Calculated properties

Task: estimate the PBE result for the (110) surface of NaC (I41/acd) (7.2 Å film).
Answer: calculated band gap Eg 3.37 eV

Task: estimate the PBE result for monoclinic Al₂LiNaO₄ (010) (C2/m) (7.1 Å film) (remark: doubtful: it includes the strain energy of another functional's geometry).
Answer: specific surface energy 1.71 J m-2

Q: What does PBEsol+U give for orthorhombic O₅Sn₂Zn (001) (Cmcm) (10.4 Å film)?
A: The electron affinity (EA) is 5.96 eV.

Task: estimate the r²SCAN result for tetragonal As₂CsFe₂ (101) (I4/mmm) (3.6 Å film).
Answer: density of states within about 0.2 eV of the Fermi energy 0.646 states/eV per atom, spin polarization around the Fermi energy -65.49 % and maximum local spin moment 2.366 Bohr magnetons

Task: estimate the MS2 result for Ga_Si (9-fold site) in hexagonal HfReSi (P6̄2m) (16.7% Ga).
Answer: density of states within about 0.4 eV of the Fermi energy 0.406 states/eV per atom

Q: What does PET-OMat-S (machine-learned potential) give for Cᵢ[0] in rhombohedral AgCrTe₂ (R3m) (28-atom cell, from the pure elements)?
A: The formation energy is 2.90 eV.

Task: estimate the PBEsol result for Ga substituting for Ge (site 1 of 3) in GeSi2 (Cm) (25% Ga).
Answer: unit-cell edge length a 6.726 angstrom, unit cell dimension b 11.66 angstrom, lattice parameter c 6.793 angstrom and relative change in volume per atom 0.188 %

Q: What does PBEsol give for orthorhombic CoFePt (Imm2)?
A: The ΔHf is -0.07 eV atom⁻¹.

Q: What does PET-OMAD-S (machine-learned potential) give for rock-salt InP (Fm-3m)?
A: The ΔHf is -0.02 eV atom⁻¹.
When InP (F-43m) is measured, the formation enthalpy is -88.7 kJ/mol (298 K).

Q: What does r²SCAN give for orthorhombic Mg₂O₃Zn (001) (Immm) (9.1 Å film)?
A: The calculated lowest direct band-gap energy E_dir is 1.901 eV.

Q: What does PBE+D3(BJ) give for a 2D sheet of 1T-vanadium(IV) telluride (P3̄m1) (3 layers)?
A: The density of states within about 0.2 eV of the Fermi energy is 0.662 states/eV per atom, the spin polarization around the Fermi energy is -4.24 % and the maximum local spin moment is 0.708 Bohr magnetons.

Task: estimate the optB86b-vdW result for the (0001) face of rhombohedral dialuminum trisulfide (Al₂S₃) (R3̄c) (10.9 Å film) (remark: doubtful: it includes the strain energy of another functional's geometry).
Answer: specific surface energy 0.41 J m-2

Q: What does PBEsol give for monoclinic GeO₁₆PbSi₄Sn₂ (Cm)?
A: The calculated band gap Eg is 1.53 eV.

Q: What does PET-OMAD-S (machine-learned potential) give for monoclinic Al₃As₂Ga₂P₃ (Cm)?
A: The volume is 21.3 A^3/atom.

Task: estimate the SCAN result for a neutral Si vacancy in SiC (I-4m2) (under +1% of biaxial strain in the (001) plane, 32-atom cell).
Answer: net μ_spin per cell 2.002 Bohr magnetons and maximum local spin moment 0.158 Bohr magnetons

Q: What does PBE+D4 give for hcp zinc metal (101̄0) (9.1 Å film)?
A: The density of states within about 0.4 eV of the Fermi energy is 0.318 states/eV per atom.

Task: estimate the PET-OMAD-S (machine-learned potential) result for Pb3SeTe2 (Immm).
Answer: volume 31.8 A^3/atom

Q: What does PBEsol give for Al_Si in hexagonal C₂MoSi (P6₃mc) (1 in 8)?
A: The density of states within about 0.4 eV of the Fermi energy is 0.444 states/eV per atom.

Q: What does PBE give for monoclinic ordered PtGe₀.₅Si₀.₅ (010) (P2₁/m) (3.7 Å film)?
A: The vacuum work function is 4.86 eV.

Q: What does optB88-vdW give for SrAg2 (Imma)?
A: The density of states within about 0.4 eV of the Fermi energy is 0.391 states/eV per atom.

Q: What does r²SCAN give for tetragonal AgCuSn (001) (I4/mmm) (12.6 Å film)?
A: The density of states within about 0.2 eV of the Fermi energy is 0.308 states/eV per atom.

Q: What does PBE+D3(BJ) give for a sheet of HfSSe (P-3m1) (3 layers)?
A: The electron affinity (EA) is 5.08 eV.

Task: estimate the MACE-MPA-0 (machine-learned potential) result for cubic FeW₃ (Fm3̄m).
Answer: volume 15.0 A^3/atom

Task: estimate the PBE result for Al_Ge in rhombohedral GST-124 (GeSb₂Te₄) (R3̄m) (1 in 4).
Answer: substitution energy E_sub -0.70 eV